First-principles data

crystal; space group; system; functional; remark; result
TiMnO₄; P2₁/c; N incorporated on the O sublattice (N_O) (next to 1 Mn and 2 Ti), 1 of 24 replaced; r2SCAN meta-GGA; -; "total magnetic moment per cell 1 μ_B; largest local magnetic moment (spin contribution) 2.567 μ_B"
GdInO3; Pnma; neutral Gd vacancy, 40-atom cell; HSE06 hybrid DFT; doubtful: the run may have ended in a false, metastable or unconverged electronic or spin state; total magnetic moment per cell 46 μ_B
CsScS₂; R3m; P incorporated on the S sublattice (P_S) (site 2 of 2), 1 of 14 replaced; DFT (PBEsol); -; "total magnetic moment per cell 0.997 μ_B; largest local magnetic moment (spin contribution) 0.376 μ_B"
n = 3 Ruddlesden–Popper Sr₄Ti₃O₁₀; -; Ga incorporated on the Ti sublattice (Ga_Ti) (site 2 of 2), with 16.7% gallium; r2SCAN+D3(BJ)-ATM; doubtful: the moment doesn't fit the electron count, so bands are partly filled on this k-mesh; "total magnetic moment per cell 0.863 μ_B; largest local magnetic moment (spin contribution) 0.105 μ_B"
Ru2Ir9Co; P4/mmm; Rh substituting for Co, 1 in 4; vdW-DF2; doubtful; "total magnetic moment per cell 1.117 μ_B; largest local magnetic moment (spin contribution) 0.565 μ_B"
rhombohedral BiFeO₃; R3c; Au incorporated on the Fe sublattice (Au_Fe), 1 of 8 replaced; TASK; -; "total magnetic moment per cell 3 μ_B; largest local magnetic moment (spin contribution) 4.126 μ_B"
Ni₆ZnSn; P-6m2; Fe incorporated on the Ni sublattice (Fe_Ni) (site 2 of 2), 1 of 18 replaced; DFT (PBEsol); doubtful; total magnetic moment per cell 5.429 μ_B
NbMoS3Se; Cm; P substituting for Se (next to 3 Mo), 1 in 6; r2SCAN+D3(BJ); doubtful: two programs disagree under rVV10; total magnetic moment per cell 1.68 μ_B